r2SCAN predicts that Ba5PdN in C2/c has a magnetic polarization J of 0.009 T and a P(E_F) of -13 %. r2SCAN predicts that cubic Ba6 In2 O1 in Fm-3m has a magnetic polarization J of 0.015 T and a P(E_F) of 34 %. r2SCAN+U gives tetragonal Cl8 Cr1 Na6 in I4/mmm a magnetic polarization J of 0.13 T. r2SCAN gives tetragonal In4 Mn1 Pd5 in P4/mmm a magnetic polarization J of 0.31 T and a P(E_F) of -8 %.